Calculated properties

## monoclinic Na2CN2 [C2/m]
TASK results
remark: doubtful
hole eff. mass (directional harmonic avg.): 2.434 m_e

## C14H8Hg2I4S6 [P-1], +2.25% biaxial strain in the (001) plane
rVV10 results
remark: doubtful
hole eff. mass (directional harmonic avg.): 1.671 m_e